First-principles data

Within the Bethe-Salpeter equation for an X-ray absorption spectrum (on r2SCAN's bands), Bi₃O₂S₃ in I4/mmm, No. 139 (remark: at one of S's 3 sites) is found to have a BSE absorption cross-section at the first S K-edge peak of 0.22 Mb.

Bi₂Sn₂S₅ in Pnma, No. 62 (element: S) was studied in the Bethe-Salpeter equation for an X-ray absorption spectrum (on r2SCAN's bands) (remark: at one of S's 5 sites), where its BSE absorption cross-section at the first S K-edge peak equals 0.32 Mb.

Li₂ZrS₃ in C2/m, No. 12 was studied in the Bethe-Salpeter equation for an X-ray absorption spectrum (on r2SCAN's bands) (remark: at one of S's 2 sites), where its BSE absorption cross-section at the first S K-edge peak equals 0.13 Mb.

Within the Bethe-Salpeter equation for an X-ray absorption spectrum (on r2SCAN's bands), Zn₃BeS₄ in I4̄2m, No. 121 is found to have a BSE absorption cross-section at the first S K-edge peak of 0.27 Mb.

Within the Bethe-Salpeter equation for an X-ray absorption spectrum (on r2SCAN's bands), Ag₂CdSiSeS₃ in Cm, No. 8 is found to have a BSE absorption cross-section at the first S K-edge peak of 0.25 Mb.

CuAlSeS in I212121 was studied in the Bethe-Salpeter equation for an X-ray absorption spectrum (on r2SCAN's bands), where its BSE absorption cross-section at the first S K-edge peak equals 0.26 Mb.

CsPO₂S in P1̄, No. 2 was studied in the Bethe-Salpeter equation for an X-ray absorption spectrum (on r2SCAN's bands) (remark: at one of S's 2 sites), where its BSE absorption cross-section at the first S K-edge peak equals 0.29 Mb.

ordered GeSe₀.₅S₀.₅ in Pmc2₁, No. 26 was studied in the Bethe-Salpeter equation for an X-ray absorption spectrum (on r2SCAN's bands), where its BSE absorption cross-section at the first S K-edge peak equals 0.34 Mb.

Tl₅Nb₂S₄Br₉ in Immm, No. 71 was studied in the Bethe-Salpeter equation for an X-ray absorption spectrum (on r2SCAN's bands), where its BSE absorption cross-section at the first S K-edge peak equals 0.40 Mb.

Within the Bethe-Salpeter equation for an X-ray absorption spectrum (on r2SCAN's bands), KAg₃S₂ in Fd3̄m, No. 227 is found to have a BSE absorption cross-section at the first S K-edge peak of 0.32 Mb.

Li₂SiOS₂ in Cmc2₁, No. 36 was studied in the Bethe-Salpeter equation for an X-ray absorption spectrum (on r2SCAN's bands), where its BSE absorption cross-section at the first S K-edge peak equals 0.17 Mb.

Within the Bethe-Salpeter equation for an X-ray absorption spectrum (on r2SCAN's bands), ordered SnTe₀.₇₅S₀.₂₅ in Pmn2₁, No. 31 is found to have a BSE absorption cross-section at the first S K-edge peak of 0.40 Mb.

Within the Bethe-Salpeter equation for an X-ray absorption spectrum (on r2SCAN's bands), ordered SiSe₀.₇₅S₀.₂₅ in Pmn2₁, No. 31 is found to have a BSE absorption cross-section at the first S K-edge peak of 0.35 Mb.

Within the Bethe-Salpeter equation for an X-ray absorption spectrum (on r2SCAN's bands), Ga₅As₃S₃ in Pmm2, No. 25 (remark: at one of S's 2 sites) is found to have a BSE absorption cross-section at the first S K-edge peak of 0.35 Mb.

Within the Bethe-Salpeter equation for an X-ray absorption spectrum (on r2SCAN's bands), Ga2TeS2 in I41md is found to have a BSE absorption cross-section at the first S K-edge peak of 0.39 Mb.

Tl2P2S6 in Immm (element: S, site: S1) was studied in the Bethe-Salpeter equation for an X-ray absorption spectrum (on r2SCAN's bands), where its BSE absorption cross-section at the first S K-edge peak equals 0.28 Mb.

Within the Bethe-Salpeter equation for an X-ray absorption spectrum (on r2SCAN's bands), NaLiS in P4/nmm, No. 129 is found to have a BSE absorption cross-section at the first S K-edge peak of 0.25 Mb.

ScSbS₃ in Pnma, No. 62 (element: S) was studied in the Bethe-Salpeter equation for an X-ray absorption spectrum (on r2SCAN's bands) (remark: at one of S's 3 sites), where its BSE absorption cross-section at the first S K-edge peak equals 0.23 Mb.

PbCu₂SiS₄ in P3₂21, No. 154 was studied in the Bethe-Salpeter equation for an X-ray absorption spectrum (on r2SCAN's bands) (remark: at one of S's 2 sites), where its BSE absorption cross-section at the first S K-edge peak equals 0.25 Mb.

Ho₄MgS₇ in Cm, No. 8 (element: S, site: S7) was studied in the Bethe-Salpeter equation for an X-ray absorption spectrum (on r2SCAN's bands) (remark: at one of S's 7 sites), where its BSE absorption cross-section at the first S K-edge peak equals 0.20 Mb.

Within the Bethe-Salpeter equation for an X-ray absorption spectrum (on r2SCAN's bands), ordered Cd₀.₂₅Zn₀.₇₅S in I4̄2m, No. 121 is found to have a BSE absorption cross-section at the first S K-edge peak of 0.31 Mb.

Within the Bethe-Salpeter equation for an X-ray absorption spectrum (on r2SCAN's bands), CuAlSnS₄ in Imma, No. 74 (element: S, site: S2) (remark: at one of S's 2 sites) is found to have a BSE absorption cross-section at the first S K-edge peak of 0.19 Mb.

Within the Bethe-Salpeter equation for an X-ray absorption spectrum (on r2SCAN's bands), NaTlS₃ in Cm, No. 8 (remark: at one of S's 2 sites) is found to have a BSE absorption cross-section at the first S K-edge peak of 0.31 Mb.

Within the Bethe-Salpeter equation for an X-ray absorption spectrum (on r2SCAN's bands), ZnS in R3m is found to have a BSE absorption cross-section at the first S K-edge peak of 0.31 Mb.